First-principles data

With DFT-r2SCAN, we obtain for an O atom (bonded to 2 In and 1 Ga at 1.85 to 2.12 Å) in InGaZnO4 in a low-density amorphous state at 4.75 g/cm³ (melt-quench model no. 3, without defects) (remark: such values missed their lab check; a learned potential made the glass) a C_Q(¹⁷O) of 4.84 MHz and an EFG asymmetry parameter η of 0.47.